Computed values

DFT-r2SCAN gives N on O's site in amorphous InGaZnO4 (cooled at 270 K/ps) (at an O site originally bonded to Ga at 1.89 Å, Zn at 2.04 Å, Zn at 2.04 Å, Zn at 2.10 Å) (remark: a learned potential made the glass; not checked against measurements, and a related check on crystals missed; a single hole may be bound too weakly; one site in one model; may include the glass's own relaxation) a correlation energy U of -0.04 eV.